According to r2SCAN+rVV10, W(NtBu)2(NMe2)2 adsorbed on bare Ti(0001) (coverage 0.64 per nm², intact) (remark: partly dissociated, with a bond stretched by over 18%; the slab's magnetism is unchecked; the slab's magnetism is probably much exaggerated; at best metastable, as a reacted form is lower in r2SCAN+rVV10) has a shortest W(adsorbate)-Ti(surface) bond length of 2.44 Å, a shortest C(adsorbate)-Ti(surface) bond length of 2.45 Å, a shortest N(adsorbate)-Ti(surface) bond length of 2.02 Å, a shortest H(adsorbate)-Ti(surface) bond length of 1.98 Å, a maximum change in W–N bond length upon adsorption of 0.446 Å and a maximum change in C–H bond length upon adsorption of 0.099 Å.